DFT results

DFT-PBEsol run on rhombohedral TiCaLa2O6 (space group R-3) finished: elastic tensor component C33 = 204.4 GPa, elastic tensor component C44 = 36.15 GPa, isotropic Poisson ratio (VRH) = 0.319, aggregate compressional wave velocity V_P = 5.755 km/s, shear sound speed (polycrystalline) = 2.969 km/s, Debye temperature from elastic wave velocities = 416.7 K
DFT-PBEsol run on trigonal V6CN5 (space group P-3m1) finished: elastic tensor component C33 = 548.6 GPa, elastic tensor component C44 = 215.0 GPa, isotropic Poisson ratio (VRH) = 0.265, aggregate compressional wave velocity V_P = 9.673 km/s, shear sound speed (polycrystalline) = 5.472 km/s, Debye temperature from elastic wave velocities = 887.8 K
DFT-PBEsol run on tetragonal Cu3HfS4 (space group I-42m) finished: elastic tensor component C33 = 99.05 GPa, elastic tensor component C44 = 6.42 GPa, isotropic Poisson ratio (VRH) = 0.468, aggregate compressional wave velocity V_P = 4.146 km/s, shear sound speed (polycrystalline) = 1.011 km/s, Debye temperature from elastic wave velocities = 129.5 K
DFT-HSE06 run on trigonal Zn2Pt2LaMg (space group P-3m1) finished: elastic tensor component C33 = 137.9 GPa, elastic tensor component C44 = 33.27 GPa, isotropic Poisson ratio (VRH) = 0.327, aggregate compressional wave velocity V_P = 3.897 km/s, shear sound speed (polycrystalline) = 1.974 km/s, Debye temperature from elastic wave velocities = 245.1 K
DFT-HSE06 run on tetragonal Sc2MgCSb (space group P4/mmm) finished: elastic tensor component C33 = 184.4 GPa, elastic tensor component C44 = 77.17 GPa, isotropic Poisson ratio (VRH) = 0.190, aggregate compressional wave velocity V_P = 6.654 km/s, shear sound speed (polycrystalline) = 4.117 km/s, Debye temperature from elastic wave velocities = 516.4 K
DFT-PBEsol run on tetragonal Rb2SBr4 (space group I4/mmm) finished: elastic tensor component C33 = 18.72 GPa, elastic tensor component C44 = 6.38 GPa, isotropic Poisson ratio (VRH) = 0.254, aggregate compressional wave velocity V_P = 2.323 km/s, shear sound speed (polycrystalline) = 1.333 km/s, Debye temperature from elastic wave velocities = 133.0 K
CAM-B3LYP run on trigonal BiSrKBr6 (space group P312) finished: elastic tensor component C33 = 10.27 GPa, elastic tensor component C44 = 4.55 GPa, isotropic Poisson ratio (VRH) = 0.312, aggregate compressional wave velocity V_P = 2.152 km/s, shear sound speed (polycrystalline) = 1.124 km/s, Debye temperature from elastic wave velocities = 108.7 K
DFT-PBEsol run on tetragonal ordered K2S0.5Se0.5 (space group P4/mmm) finished: elastic tensor component C33 = 33.66 GPa, elastic tensor component C44 = 8.39 GPa, isotropic Poisson ratio (VRH) = 0.285, aggregate compressional wave velocity V_P = 3.835 km/s, shear sound speed (polycrystalline) = 2.102 km/s, Debye temperature from elastic wave velocities = 213.5 K
HISS run on MnGaSi (space group I4/mmm) finished: elastic tensor component C33 = 338.5 GPa, elastic tensor component C44 = 68.12 GPa, isotropic Poisson ratio (VRH) = 0.244, aggregate compressional wave velocity V_P = 6.772 km/s, shear sound speed (polycrystalline) = 3.938 km/s, Debye temperature from elastic wave velocities = 555.0 K
DFT-HSE06 run on tetragonal NbNaRb2O4 (space group I-42m) finished: elastic tensor component C33 = 80.43 GPa, elastic tensor component C44 = 2.64 GPa, isotropic Poisson ratio (VRH) = 0.402
DFT-PBEsol run on MoTa2NbC4 (space group P4/mmm) finished: elastic tensor component C33 = 740.4 GPa, elastic tensor component C44 = 164.7 GPa, isotropic Poisson ratio (VRH) = 0.243, aggregate compressional wave velocity V_P = 7.343 km/s, shear sound speed (polycrystalline) = 4.278 km/s, Debye temperature from elastic wave velocities = 639.9 K
DFT-PBEsol run on tetragonal GaRh2CaGe (space group I4mm) finished: elastic tensor component C33 = 163.6 GPa, elastic tensor component C44 = 46.89 GPa, unscreened plasma energy averaged over polarisation directions = 4.480 eV, ab-plane unscreened plasma frequency = 4.038 eV, intraband plasma frequency ω_p (E ∥ c) = 5.254 eV, orientation-averaged ρλ product = 14.63 10⁻¹⁶ Ω m²
DFT-PBEsol run on tetragonal NiSrGe3 (space group I4mm) finished: elastic tensor component C33 = 142.6 GPa, elastic tensor component C44 = 51.22 GPa, isotropic Poisson ratio (VRH) = 0.274, aggregate compressional wave velocity V_P = 4.728 km/s, shear sound speed (polycrystalline) = 2.637 km/s, Debye temperature from elastic wave velocities = 330.1 K
DFT-PBEsol run on trigonal Ru9W2Mo (space group P-3m1) finished: elastic tensor component C33 = 667.0 GPa, elastic tensor component C44 = 163.0 GPa, isotropic Poisson ratio (VRH) = 0.266, aggregate compressional wave velocity V_P = 6.539 km/s, shear sound speed (polycrystalline) = 3.695 km/s, Debye temperature from elastic wave velocities = 509.2 K
DFT-PBEsol run on Ti4LiAg (space group P4/mmm) finished: elastic tensor component C33 = 81.00 GPa, elastic tensor component C44 = 23.68 GPa, unscreened plasma energy averaged over polarisation directions = 2.988 eV, ab-plane unscreened plasma frequency = 2.907 eV, intraband plasma frequency ω_p (E ∥ c) = 3.144 eV, orientation-averaged ρλ product = 17.86 10⁻¹⁶ Ω m²
DFT-HSE06 run on tetragonal ordered Hf0.5Zr0.5VGe (space group I4mm) finished: elastic tensor component C33 = 326.0 GPa, elastic tensor component C44 = 107.9 GPa, isotropic Poisson ratio (VRH) = 0.272
DFT-PBEsol run on hexagonal ZnNi2Y (space group P63/mmc) finished: elastic tensor component C33 = 123.4 GPa, elastic tensor component C44 = 38.69 GPa, isotropic Poisson ratio (VRH) = 0.309, aggregate compressional wave velocity V_P = 4.679 km/s, shear sound speed (polycrystalline) = 2.461 km/s, Debye temperature from elastic wave velocities = 326.7 K
DFT-HSE06 run on tetragonal Sn2Sc2La2N (space group I4/mmm) finished: elastic tensor component C33 = 149.5 GPa, elastic tensor component C44 = 35.86 GPa, isotropic Poisson ratio (VRH) = 0.232, aggregate compressional wave velocity V_P = 4.925 km/s, shear sound speed (polycrystalline) = 2.910 km/s, Debye temperature from elastic wave velocities = 330.9 K
DFT-HSE06 run on tetragonal RuYSi (space group P4/nmm) finished: elastic tensor component C33 = 139.2 GPa, elastic tensor component C44 = 52.80 GPa, isotropic Poisson ratio (VRH) = 0.241, aggregate compressional wave velocity V_P = 5.674 km/s, shear sound speed (polycrystalline) = 3.316 km/s, Debye temperature from elastic wave velocities = 409.7 K
DFT-PBEsol run on rhombohedral MnNb3Ta2 (space group R-3m) finished: elastic tensor component C33 = 288.9 GPa, elastic tensor component C44 = 75.52 GPa, isotropic Poisson ratio (VRH) = 0.346, aggregate compressional wave velocity V_P = 5.113 km/s, shear sound speed (polycrystalline) = 2.483 km/s, Debye temperature from elastic wave velocities = 324.1 K
DFT-PBEsol run on tetragonal LaSi2NbO8 (space group I-4m2) finished: elastic tensor component C33 = 434.2 GPa, elastic tensor component C44 = 54.87 GPa, isotropic Poisson ratio (VRH) = 0.337, aggregate compressional wave velocity V_P = 7.517 km/s, shear sound speed (polycrystalline) = 3.724 km/s, Debye temperature from elastic wave velocities = 546.8 K
DFT-PBEsol run on hexagonal ordered Nb2Si0.5Ge0.5C (space group P-6m2) finished: elastic tensor component C33 = 299.1 GPa, elastic tensor component C44 = 182.8 GPa, isotropic Poisson ratio (VRH) = 0.285, aggregate compressional wave velocity V_P = 6.900 km/s, shear sound speed (polycrystalline) = 3.780 km/s, Debye temperature from elastic wave velocities = 522.5 K
rVV10 run on ZrMoGeS6 (space group P3m1) finished: elastic tensor component C33 = 47.23 GPa, elastic tensor component C44 = 13.05 GPa, isotropic Poisson ratio (VRH) = 0.241
DFT-PBEsol run on tetragonal ordered Mg0.5Zn1.5LaAl2 (space group P-4m2) finished: elastic tensor component C33 = 115.0 GPa, elastic tensor component C44 = 60.94 GPa, isotropic Poisson ratio (VRH) = 0.221, aggregate compressional wave velocity V_P = 5.272 km/s, shear sound speed (polycrystalline) = 3.155 km/s, Debye temperature from elastic wave velocities = 381.1 K